Calculated properties

crystal & symmetry & functional & remark & ΔH_mix relative to Bi2O2Te (I4/mmm) and Bi2O2S (I4/mmm) [meV/atom] \\
\hline
Bi4O4TeS & Cmmm & PBEsol+D3 & doubtful: it includes the strain energy of another functional's geometry & 27.19 \\